| compound | system | theory | remark | isotropic ⁷³Ge hyperfine coupling a [MHz] | axial ⁷³Ge hyperfine coupling b (A∥ = a + 2b) [MHz] |
|---|---|---|---|---|---|
| Ge | Sb(Ge)-v(Ge) pair, at the measured lattice, charge 0, spin 1/2, about Cs symmetry, nucleus: Ge with 4 Ge at 2.45 to 2.49 Å, 5.98 Å from the atom with the most spin, mean of 2 alike | DD-PBE0 on HSE06 geometries | the isotropic part lacks core polarization | -14.0 | -1.00 |
| zincblende SiGe | Cd(Si) defect, an ordered alloy, charge -1, spin 1/2, about Cs symmetry, nucleus: Ge with 3 Si at 2.36 to 2.39 Å and 1 Cd at 2.52 Å, 4.14 Å from the atom with the most spin, mean of 2 alike | r2SCAN on HSE06 geometries | sensitive to the k-mesh; the isotropic part lacks core polarization | -4.64 | -2.03 |
| argutite (GeO2) | Ag(Ge) defect, charge -1, spin 1, about D2h symmetry, nucleus: Ge with 6 O at 1.82 to 1.92 Å, 3.46 Å from the atom with the most spin, mean of 4 alike | PBEsol on HSE06 geometries | the isotropic part lacks core polarization | -3.86 | -0.21 |